- Mo(C6H6)_ad → Mo_ad + C6H6_ad on O/Mo(110) (10.7 preadsorbed O atoms/nm²), 1.12 nm² of surface per periodic cell: rev-vdW-DF2 (remark: this method missed its lab check on clean surfaces' barriers; the layer has a lower arrangement that the search missed; the clean surface was searched harder than the layer; only an estimate, as no saddle converged; it binds differently on the clean surface) ETS(covered) − ETS(clean), both relative to the gas phase 2.49 eV
- Si_2O≡Si dangling bond near the Si(001)/SiO2 interface, 1.2 Å into the Si from interface 1, total charge 0, reaction: Si• + H2 → Si-H + H: LC-ωPBE (remark: one path at one site in one model; the released atom ends up bonded, not free; the same calculation in HSE06 missed its lab check) initial-state energy, EIS, with the lone neutral dangling bond and H2 in the gas phase as the energy zero 0.11 eV, saddle-point energy relative to the neutral dangling bond and H2 at infinite separation 1.01 eV, formation energy of the final state from the neutral dangling bond and gas-phase H2 -0.41 eV, reaction energy from isolated reactants to isolated products 0.79 eV
- wurtzite AlN with Ca on 8.33% of the cation sites and O on 8.33% of the anion sites, stress-free, one quasi-random Al44Ca4N44O4 cell, single domain: DFT-r2SCAN (remark: the same calculation in r2SCAN+rVV10 missed its lab check) piezoelectric tensor component d33 6.9 pm/V, piezoelectric tensor component d31 -2.8 pm/V, piezoelectric tensor component d15 -3.0 pm/V, piezoelectric strain coefficient d33,f of a laterally clamped film, along c 5.04 pm/V
- Ru(0001) with O adatoms occupying one in four hcp hollows in a (2×2) array, reaction Ru(dmbd)(CO)3 → C9H9O3Ru* + H* (dissociative adsorption; dmbd = 2,3-dimethylbutadiene), cell cross-section 1.01 nm² parallel to the surface: rev-vdW-DF2//r²SCAN+rVV10 (remark: r2SCAN+rVV10 missed its lab check on barriers; a higher saddle may lie on the way) surface reaction barrier from the adsorbed reactant, E_act 1.78 eV, saddle-point energy relative to the separated reactants -1.31 eV, energy barrier of the reverse step 0.25 eV
- adsorbate-free W(110), C atom (in C2H5; bonded to 3 H and C, and to W of the surface) of reacted GaEt3 (split into C4H10Ga (on W) and C2H5 (on W)), at a coverage of 0.88/nm²: PBEsol ΔSCF on r²SCAN+rVV10 geometries (remark: its lab check passed, but had no case like this; other products may be lower) BE(C 1s) relative to the Fermi edge with single-line experimental calibration 285.29 eV
- Nb segregant at the Ta-terminated Mo(110)/WC-type TaN(0001) coincidence interface, solute coverage 1 atom per 1.05 nm², 15:14 coincidence cell, 0.4° rotation, TaN strained 1.4% and -0.7%: DFT-PBEsol (remark: the same calculation in r2SCAN missed its lab check; an idealized interface, with no sites tried inside the TaN) effect of solute on work of separation, per solute atom, Rice-Wang (positive = cohesion-enhancing, negative = embrittling), TaN-side fracture surface carrying the solute 1.48 eV
- non-crystalline Si2N2O, reaction Si-N + HF → Si-F + H-N of one molecule with one Si-N bond, one site chosen for a low-lying product: 1.76 Å bond, attacked Si with 2 O and 2 N neighbors, leaving N with 3 Si neighbors, angles to the bond 116° and 130°: r²SCAN on r²SCAN+rVV10 geometries (remark: the same calculation in r2SCAN+rVV10 missed its lab check on reaction energies; a learned potential made the glass; the molecule splits at another bond first; the attacked bond doesn't fully break) E(product) − E(empty glass) − E(free molecule) -1.34 eV
- a 4-atom W cluster on Ir(111), lowest heaped or upright form: r²SCAN+rVV10 shortest W-W bond length in the cluster 2.46 Å, nearest-neighbour distance to surface Ir 2.47 Å, Bader charge transfer from the cluster to the support (positive when the cluster loses electrons) 2.13 e, net spin magnetisation of the cluster by Hirshfeld partitioning 0.0 Bohr magnetons, metal–support adhesion energy of the whole cluster, with the free cluster held in its adsorbed shape (positive if bound) 15.54 eV